First-principles data

Compound	Case	Functional	Remark	E_seg from atomic layer 5 to a 3-fold surface-layer site (negative if favourable) [eV]	Segregation energy E_seg in the third atomic layer relative to the fifth (negative if favourable) [eV]
clean (2×2)-reconstructed GaAs(111)B surface	neutral O atom on As's site, 1.66 nm² slab cell	HSE06-D3(BJ)//r2SCAN+rVV10	r2SCAN+rVV10 missed its lab check; includes a rearrangement of the surface; its electronic state is in doubt	-0.89	-0.49